Simulation summary

Calculations on C6H11BrN2O (P-1) with HSE06 yield a calculated least direct gap of 3.93 eV and a calculated band gap with spin-orbit coupling of 3.85 eV. With HSE06, we obtain for NaCeSn2Br8 (P2/m) a calculated least direct gap of 3.40 eV. Calculations on Ca<sub>5</sub>Co<sub>2</sub>N<sub>6</sub> (C2/c, No. 15) with HSE06 yield a calculated least direct gap of 1.73 eV. Calculations on Rb<sub>2</sub>IClF<sub>6</sub> (P1, No. 1) with r2SCAN yield a calculated least direct gap of 3.88 eV and a calculated band gap with spin-orbit coupling of 3.51 eV. Calculations on Rb<sub>2</sub>CuF<sub>4</sub> (Cmce, No. 64) with r2SCAN+U yield a calculated least direct gap of 3.23 eV. With r2SCAN, we obtain for CsAg3Ca4F12 (Im-3) a calculated least direct gap of 3.02 eV. With HSE06, we obtain for CoSb<sub>3</sub>(PO<sub>4</sub>)<sub>6</sub> (P1, No. 1) a calculated least direct gap of 3.48 eV and a calculated band gap with spin-orbit coupling of 3.46 eV. With HSE06, we obtain for C<sub>16</sub>H<sub>16</sub>CuN<sub>2</sub>S<sub>4</sub> (P2<sub>1</sub>/c, No. 14) a calculated least direct gap of 2.94 eV. With HSE06, we obtain for CuPuZrS4 (Imma) a calculated least direct gap of 0.34 eV. With r2SCAN+rVV10, we obtain for Li<sub>3</sub>SmTb<sub>2</sub>Te<sub>6</sub> (C2/m, No. 12) (remark: 4f levels left out) a calculated least direct gap of 1.80 eV, a calculated band gap with spin-orbit coupling of 0.86 eV and a calculated least direct gap with spin-orbit coupling of 1.68 eV. Calculations on CaZrN<sub>2</sub> (R-3m, No. 166) with HSE06 yield a calculated least direct gap of 2.13 eV and a calculated band gap with spin-orbit coupling of 1.38 eV. With HSE06, we obtain for SrCa<sub>2</sub>S<sub>3</sub> (Immm, No. 71) a calculated least direct gap of 3.98 eV and a calculated band gap with spin-orbit coupling of 3.39 eV. Calculations on RbPb<sub>2</sub>MoF<sub>8</sub> (P2/m, No. 10) with HSE06 yield a calculated least direct gap of 3.49 eV. With HSE06, we obtain for NaAg<sub>3</sub>ZrTe<sub>4</sub> (P-43m, No. 215) a calculated least direct gap of 2.73 eV, a calculated band gap with spin-orbit coupling of 2.22 eV and a calculated least direct gap with spin-orbit coupling of 2.68 eV. Calculations on Ba<sub>2</sub>PrNbO<sub>6</sub> (R-3, No. 148) with HSE06 (remark: 4f levels left out) yield a calculated least direct gap of 4.63 eV. With HSE06, we obtain for Cs<sub>2</sub>MgCdP<sub>2</sub> (P-4m2, No. 115) a calculated least direct gap of 1.58 eV and a calculated band gap with spin-orbit coupling of 1.50 eV. With HSE06, we obtain for Rb<sub>2</sub>BiF<sub>7</sub> (C2/c, No. 15) a calculated least direct gap of 4.31 eV, a calculated band gap with spin-orbit coupling of 4.35 eV and a calculated least direct gap with spin-orbit coupling of 4.35 eV. With HSE06, we obtain for HgI<sub>3</sub> (C2, No. 5) a calculated least direct gap of 2.49 eV, a calculated band gap with spin-orbit coupling of 2.15 eV and a calculated least direct gap with spin-orbit coupling of 2.18 eV. With HSE06, we obtain for LaInIrO<sub>6</sub> (P-31c, No. 163) a calculated least direct gap of 1.98 eV. With HSE06, we obtain for K2NpPuSe4 (P2/m) a calculated least direct gap of 1.56 eV. Calculations on Cs<sub>2</sub>La<sub>2</sub>HfS<sub>6</sub> (C2/m, No. 12) with HSE06 yield a calculated least direct gap of 3.26 eV, a calculated band gap with spin-orbit coupling of 3.16 eV and a calculated least direct gap with spin-orbit coupling of 3.26 eV. With HSE06, we obtain for C24H12B2N4S4 (P-1) a calculated least direct gap of 1.15 eV and a calculated band gap with spin-orbit coupling of 1.08 eV. With HSE06, we obtain for BaMgAsF (P4/nmm) a calculated least direct gap of 2.20 eV and a calculated band gap with spin-orbit coupling of 2.10 eV. With HSE06, we obtain for Zn<sub>2</sub>SiSe<sub>4</sub> (I-42m, No. 121) a calculated least direct gap of 3.26 eV and a calculated band gap with spin-orbit coupling of 3.11 eV.